Computed values

HfNb2TiO8 (Pmm2) by DFT-PBEsol -> magnetic moment 0.04 μ_B/atom